| Crystal | Space group | Theory | Net moment [μB per atom] |
|---|---|---|---|
| intermetallic LuVOs | Imma | r2SCAN | 0.00 |
| lead metastannate | R3c | r2SCAN | 0.00 |